Computed values

compound, symmetry, case, functional, change in electron potential energy across the fault in the direction of the cation face [eV]
ZnO, "P63mc, no. 186", "embedded four-layer slab with cubic stacking on (0001), both interfaces combined", HSE06 on r2SCAN geometries, -0.377